DFT results

At the r2SCAN+rVV10 level, a free-standing HfO2 slab (parent phase: monoclinic P21/c, orientation: (100), cation layers: 6) (added O coverage of 2 per 27 Å² on each face, bound as peroxide) (remark: not checked against measurements) shows a mean bond length of O bound to 4 cations (at the surface) of 2.18 Å, a mean Bader charge of O bound to 4 cations (at the surface) of -1.34 e, a mean bond length of peroxide O bound to 1 cation (at the surface) of 1.96 Å, a mean Bader charge of peroxide O bound to 1 cation (at the surface) of -0.59 e, a mean bond length of peroxide O bound to 2 cations (at the surface) of 2.14 Å and a mean Bader charge of peroxide O bound to 2 cations (at the surface) of -0.65 e.
At the r2SCAN+rVV10 level, a substrate-free ZrO2 film 6 cation layers thick, cut parallel to the (001) plane of the tetragonal P42/nmc crystal (Miller indices referred to a 3.6 × 3.6 × 5.2 Å cell, 1 HCl adsorbed per 26 Å² surface cell on each side) (remark: not checked against measurements; the film left that phase as it relaxed, and what it became depends on the search) shows a mean bond length of O bound to 4 cations (at the surface) of 2.20 Å, a mean Bader charge of O bound to 4 cations (at the surface) of -1.35 e, a mean bond length of OH bound to 2 cations (at the surface) of 2.13 Å and a mean Bader charge of OH bound to 2 cations (at the surface) of -0.69 e.